[HSE06] •Ga≡N3 defect near the Si3N4/GaN(1-100) interface, 0.6 Å into the GaN from interface 1 (remark: one site in one model; this method failed its lab check on Si and SiC): transition level above valence band of GaN (+1/0) = 3.06 eV, transition level below conduction band of GaN (+1/0) = 0.15 eV, transition level above valence band of amorphous Si3N4 (+1/0) = 2.38 eV, transition level below conduction band of amorphous Si3N4 (+1/0) = 2.07 eV